Calculated properties

Crystal; Theory; Remark; Result
asymmetric 50.1° grain boundary (2 -3 0)/(-2 8 -7) (Σ39) in fcc Cu; GGA-PBEsol; "not checked against measurements; a lower structure may exist"; grain-boundary energy γGB 0.99 J/m^2
Σ37 (750)[001] symmetric tilt grain boundary in fcc Al; r²SCAN; this method missed its lab check; "grain-boundary energy γGB 0.578 J/m^2; ΔV/A 0.32 Å"